First-principles data

Au3POSe3 (space group Cm); DFT (PBEsol); volume: 24.3 Å3/atom